{"compound": "ZnPt₂Y", "space_group": "#123", "system": "neutral antisite Zn on the Y sublattice, relative to the pure elements, supercell of 32 atoms", "method": "GGA-PBEsol", "formation energy [eV]": 2.01}
{"compound": "HfTiBi", "space_group": "Pnma", "system": "neutral Bi-on-Hf antisite, 24-atom cell, from the pure elements", "method": "HSE", "remark": "doubtful: it includes the strain energy of another functional's geometry", "formation energy [eV]": 2.33}
{"compound": "Sr₄P₂ClBr", "space_group": "#10", "system": "neutral P vacancy defect (site 2 of 2), relative to the pure elements, supercell of 32 atoms", "method": "r2SCAN+D3(BJ)", "formation energy [eV]": 4.37}
{"compound": "Hf4CN3", "space_group": "P4/mmm", "system": "neutral N-on-C antisite, 32-atom cell, from the pure elements", "method": "HSE", "remark": "doubtful: it includes the strain energy of another functional's geometry", "formation energy [eV]": -1.22}
{"compound": "Ta2NbFe9", "space_group": "R-3m", "system": "neutral Fe vacancy (site 2 of 3), 36-atom cell, from the pure elements", "method": "BEEF-vdW", "remark": "doubtful: it includes the strain energy of another functional's geometry", "formation energy [eV]": 2.02}
{"compound": "Sn₂HfGeO₈", "space_group": "#115", "system": "neutral O vacancy defect (next to 1 Ge and 2 Sn), relative to the pure elements, supercell of 24 atoms", "method": "r2SCAN-L", "formation energy [eV]": 4.10}
{"compound": "Nb2WTiC4", "space_group": "R3m", "system": "neutral C vacancy (next to 6 Nb), 32-atom cell, from the pure elements", "method": "r²SCAN", "formation energy [eV]": 0.46}
{"compound": "ordered Cd₀.₅Hg₀.₅Te", "space_group": "#14", "system": "neutral antisite Hg on the Cd sublattice, relative to the pure elements, supercell of 32 atoms", "method": "HSE06+D3(BJ)", "remark": "doubtful: it includes the strain energy of another functional's geometry", "formation energy [eV]": 0.55}
{"compound": "In₃As₂Sb", "space_group": "#25", "system": "neutral antisite Sb on the In sublattice (site 3 of 4), relative to the pure elements, supercell of 24 atoms", "method": "HSE", "remark": "doubtful: it includes the strain energy of another functional's geometry", "formation energy [eV]": 1.88}
{"compound": "Rh₂MgSi", "space_group": "#225", "system": "neutral Mg vacancy defect, relative to the pure elements, supercell of 32 atoms", "method": "LDA", "remark": "doubtful: it includes the strain energy of another functional's geometry", "formation energy [eV]": 1.21}
{"compound": "Ti₅Ge₂Si", "space_group": "#69", "system": "neutral Ti vacancy defect (14-fold site), relative to the pure elements, supercell of 32 atoms", "method": "GGA-PBEsol", "formation energy [eV]": 2.59}
{"compound": "Si7C5", "space_group": "Pm", "system": "neutral Si vacancy (site 7 of 7), 24-atom cell, C-rich", "method": "PET-OMAD-S (machine-learned potential)", "formation energy [eV]": 1.58}